{"formula": "ion-pair production in the gas phase (e + InH3(NH3) → NH3⁺ + InH3⁻ + e)", "xc": "CCSD(T)//ωB97X-D3(BJ)", "remark": "not checked against measurements", "0 K thermochemical threshold energy [eV]": 10.30}
{"formula": "α-quartz SiO2", "sg": "P3221", "case": "N on O's site next to P on Si's site, charge +1, spin 1/2, about C1 symmetry, nucleus: O with 2 Si at 1.60 to 1.62 Å, 2.7 Å from the atom with the most spin", "xc": "DD-PBE0 on HSE06 geometries", "¹⁷O isotropic hyperfine coupling constant [MHz]": -1.47, "anisotropic part b of the ¹⁷O hyperfine interaction (A∥ = a_iso + 2b) [MHz]": -2.06, "¹⁷O nuclear quadrupole coupling e²Qq/h [MHz]": -5.37, "∫(ρ↑ − ρ↓) dV over the atom's Voronoi cell [electrons]": 0.009}
{"formula": "O_N in a stack of (010)-oriented m-ZrO2 between (001)-oriented TiN electrodes", "case": "at a depth of 4.2 Å into the electrode from interface 1, bonded to 6 Ti, 9.2×10¹³ cm⁻²", "xc": "DFT (r2SCAN)", "remark": "one site in one model", "distance from the O atom to its nearest bonded neighbour, Ti [Å]": 2.16, "charge state of the O atom by Bader charge partitioning [e]": -1.46}
{"formula": "wurtzite ZnO with Na on 4.17% of the cation sites and compensating vacancies on 2.08% of the O sites", "case": "stress-free, one quasi-random Zn46Na2O47 cell", "xc": "DFT (PBEsol)", "remark": "not checked against measurements", "cell length a [Å]": 3.248, "lattice constant c [Å]": 5.229}